a free-standing (110) film of 8 cation layers cut from monoclinic (P21/c) HfO2 (with 3 × (O replaced by NH) on each face per 38 Å² cell) was studied in r2SCAN+rVV10 (remark: the same calculation in HSE06 missed its lab check; sensitive to the arrangement of H; the k-mesh can miss a band edge), where its ionization energy from the bulk VBM averaged over both surfaces equals 5.38 eV.